[transition-state theory on rev-vdW-DF2//r2SCAN+rVV10] amorphous HfO2 with 6.7 OH per nm², reaction O-H* + HfCp2Cl2 → O-Hf(C5H5)2Cl* + HCl (HfCp2Cl2 = dichlorobis(cyclopentadienyl)hafnium) at a full inhibitor layer of butanethiol (bound by BuSH + OH* → C4H9S* + H2O; 3.3 per nm²), 1.19 nm² cell, gas at 10 Pa (remark: not checked against measurements; a surface atom is drawn up, over an unknown barrier; from a constrained structure, not a true saddle; one patch of a glass that a learned potential made; the products lie above the transition state; the top may be a constrained point on the way into the layer; with estimated vibrations): log10(net TOF / s⁻¹) at 150 °C, without competing reactions = -15.0, log10(net TOF / s⁻¹) at 250 °C, without competing reactions = -12.6, log10(net TOF / s⁻¹) at 350 °C, without competing reactions = -11.0
[B3LYP-D4/C-PCM] first intermediate in the aqueous cleavage of the Ge-Si bond of Ge(SiH3)(OH)2-SiH3 (a cluster model of SiGe) by water (helped by NH3), 3 further explicit waters, etchant at 1 mol/L, associative path; at this point: adduct: interatomic distance r(Ge-Si) for the bond to the departing group = 2.401 angstrom
[HISS] diamond cubic Si, point defect Moᵢ, net spin 1 μB at charge +1 and 0 μB at charge 0 (remark: other motions may carry the capture; such barriers missed their lab check, and real ones can be far lower): Marcus barrier height for electron trapping at the defect with charge +1 = 1.68 eV
[HSE06-D3(BJ)//r2SCAN+rVV10] a-SiO₂ with an OH site density of 4.1 sites/nm², full inhibitor layer of (dimethylamino)dimethyl(octyl)silane (bound by SiMe2(nOct)(NMe2) + H* → SiC10H23* + C2H7N), 1.45 nm² cell, 2.8 molecules per nm² (remark: r2SCAN+rVV10 missed its lab check on layers' densities and losses; one patch of a glass that a learned potential made; the slab has a lower form): mean reaction energy per molecule = -1.33 eV, ΔE_rxn for re-adsorbing the most weakly bound molecule = -1.42 eV
[rev-vdW-DF2] bare Cu₂O(111) surface, ordered monolayer of the thiol C11H24S (R-SH → RS* + H*, R = undecyl, H* on a surface anion) (remark: not checked against measurements; a non-stoichiometric surface may be more stable; a small difference, which magnifies errors; at one density or more, the molecules pull a cation off the surface, and may etch it; at one density or more, includes a rearrangement of the surface): incremental reaction energy per added molecule (3.23 → 4.84 nm⁻², negative if exothermic) = -2.5 eV
[PBE0-D3(BJ)] gaseous CpH: shortest C-H bond length = 1.080 angstrom, maximum C-H bond length = 1.10 angstrom, nearest-neighbor C-C distance = 1.340 angstrom, upper end of the C-C bond length range = 1.49 angstrom
[rev-vdW-DF2] TaSi2 [P6422], (10-10) surface, outer planes as cut: Si2/Ta/Si2/Si at depths of 0.0/0.7/1.3/2.0 Å (remark: not checked against measurements): surface energy (at mid-range chemical potentials) = 2.4 J m⁻², surface energy (Si-poor limit) = 2.5 J m⁻², surface energy (Si-rich limit) = 2.3 J m⁻²
[r2SCAN] β-Si3N4 [P63/m], O on N's site next to Si on N's site, in its lowest form at each charge (remark: not checked against measurements): relaxation volume ΔV_rel of the 0 charge state = 10.9 Å^3, strain derivative of the formation energy in charge state 0 under tensile biaxial strain in the (001) plane = -218 meV/%, lowest slope of formation energy vs. tensile strain among defect orientations, uniaxial stress along [100], charge 0 = -169 meV/%, rate of change of the formation energy with uniaxial-stress tensile strain along [100], q = 0, highest value over orientations = 105 meV/%